bare NiSi(010), in the setting Pnma, whose b is the shortest axis, I atom (bonded to Ti, and to Si of the surface) of intact adsorbed TiI4, coverage 0.89 per nm² / r2SCAN ΔSCF on r2SCAN+rVV10 geometries (remark: not checked against measurements; the thin slab distorts; the surface is metastable, as it has a lower form; partly dissociated, with a bond stretched by over 18%; at best metastable, as a reacted form is lower) / core-level I 3d5/2 binding-energy shift (relative to I bonded to Ti in gaseous titanium tetraiodide, after adding the adsorbate-free surface's work function) -2.25 eV / initial-state part of the I 3d5/2 shift (relative to I bonded to Ti in gaseous titanium tetraiodide, after adding the adsorbate-free surface's work function) 0.14 eV / final-state (screening) part of the I 3d5/2 shift (relative to I bonded to Ti in gaseous titanium tetraiodide, after adding the adsorbate-free surface's work function) -2.39 eV
clean CoSi2(111) surface with Si–Co–Si trilayer termination, I atom (in HfI3; bonded to Hf) of reacted HfI4 (split into HfI3 (on Co and Si) and I (on Co and Si)), coverage = 0.91/nm2 / r2SCAN ΔSCF on r2SCAN+rVV10 geometries (remark: not checked against measurements; other products may be lower) / I 3d5/2 BE shift (after adding the work function of the surface without adsorbates, reference: I attached to Hf in HfI4 vapor) -2.13 eV / I 3d5/2 BE shift, initial-state part (adsorbate-free surface WF added, reference: I bonded to Hf in gas-phase HfI4) -0.11 eV / I 3d5/2 BE shift due to final-state effects, referenced to I bound to Hf in HfI4 vapor (WF of the adsorbate-free surface added to the BE) -2.02 eV
bare monoclinic ZrO2(-111), I atom (bonded to Hf) of intact adsorbed HfI4, coverage 0.75 per nm² / HSE06 ΔSCF on r2SCAN+rVV10 geometries (remark: not checked against measurements) / I 3d5/2 XPS chemical shift referenced to the I atom bonded to Hf in the free HfI4 molecule -2.41 eV
adsorbate-free Mo (110) facet, I atom (bonded to Ti, and to 3 Mo of the surface; one of 2 alike) of intact adsorbed TiI4, coverage = 0.89/nm2 / RPBE ΔSCF on r2SCAN+rVV10 geometries (remark: not checked against measurements; partly dissociated, with a bond stretched by over 18%; at best metastable, as a reacted form is lower) / core-level I 3d5/2 binding-energy shift (relative to I bonded to Ti in gaseous titanium tetraiodide, after adding the adsorbate-free surface's work function) -1.21 eV